Computed values

DFT (LDA) gives potassium tin tribromide (space group Cmcm, orthorhombic) a theoretical width of the largest electronic gap close to E$_F$ of 1.925 eV and a theoretical occupied-unoccupied gap of 1.925 eV.